With r2SCAN+rVV10, we obtain for one HCl molecule in amorphous GeSe2 (at one cell's bottleneck, centred 1.69 Å from the nearest atom of the undisturbed glass, closest contact H to Se 2.20 Å) (remark: not checked against measurements; a learned potential made the glass; the gas only turns or shifts at the saddle; the barrier is only a lower bound for its path; a lower path may be missing; counted from a lower form of the glass; the top is approximate, as no saddle converged) an activation energy for diffusion, from the most stable site to the top of the easiest path through the glass of 1.18 eV.

With r2SCAN, we obtain for BAs (F-43m) with Ge on 1.56% of the As sites (5.7×10²⁰ cm⁻³) (periodic array of neutral dopants, at the undoped r2SCAN lattice, site symmetry -43m) (remark: not checked against measurements) a mean nearest-neighbour distance of germanium of 2.075 Å, a deviation of the germanium position from the ideal site of 0.00 Å and a mean bond distance between the atom to be replaced and its first neighbours in the perfect host crystal of 2.072 Å.

With LDA, we obtain for polar orthorhombic (Pca21) ZrO2 with Ge on 3.12% of the cation sites and Sn on 3.12% of the cation sites (fully relaxed, single Zr30GeSnO64 SQS) (remark: not checked against measurements) a mean optical dielectric constant of 5.46.

With r2SCAN+rVV10//rev-vdW-DF2, we obtain for TaBr5* dissociation to TaBr4* + Br* on the (110) face of Al-terminated Al3Ta carrying 5.0 C2H5 per nm² (cell cross-section 1.4 nm^2) (remark: the same calculation in rev-vdW-DF2 missed its lab check on clean surfaces' barriers; the layer rearranges into a higher form than its reference, and a lower one may exist) an activation barrier relative to the adsorbed reactant of 0.60 eV and an ETS − E(gas-phase reactant) of 0.04 eV.

Calculations on an O atom (bonded to 3 In and 1 Ga at 1.88 to 2.28 Å) in amorphous InGaO_x (In/Ga = 2/1) (undefected host, quenched structure no. 4) with r2SCAN with semicore states (remark: such values missed their lab check; a learned potential made the glass) yield a C_Q(¹⁷O) of -2.75 MHz.

With r2SCAN on HSE06 geometries, we obtain for Mn on La's site in hexagonal La2O3 [P-3m1] (charge -1, spin 5/2, about C3v symmetry) an integrated spin density summed over all La sites of 0.04 electrons, an integrated spin density summed over all Mn sites of 4.59 electrons and an integrated spin density summed over all O sites of 0.36 electrons.

With r2SCAN molecular dynamics, we obtain for a recoiling Si atom in Si2N2O (sinoite, axes c < b < a, struck atom with 3 N and 1 O bonds, 200-atom supercell at 0 K, kick tilted about 3° from [-100], 15° from aiming at a bonded neighbour, straight-line impact parameter 0.2 Å relative to the Si atom 3.1 Å ahead, single MD run after a 27.1 eV kick) a PE at 36.25 fs, referenced to the perfect lattice of 19.50 eV, a PE at 55.55 fs, referenced to the perfect lattice of 20.64 eV, a PE at 82.85 fs, referenced to the perfect lattice of 18.88 eV, a PE at 124.16 fs, referenced to the perfect lattice of 15.91 eV, a PE at 185.35 fs, referenced to the perfect lattice of 15.74 eV and a PE at 276.58 fs, referenced to the perfect lattice of 14.01 eV.

Calculations on Sn(NMe2)4 adsorbed on hydroxylated monoclinic HfO2(001), with 7.6 bridging OH per nm² (coverage 0.95 × 10¹⁴ cm⁻², molecular state) with r2SCAN+rVV10 (remark: at best metastable, as a reacted form is lower in r2SCAN+rVV10) yield a surface deformation energy of 1.09 eV, an adsorbate distortion energy of 1.25 eV, an adsorbate-surface interaction energy relative to the deformed fragments of -4.46 eV and a nonlocal correlation contribution to the adsorption energy (dispersion) of -1.09 eV.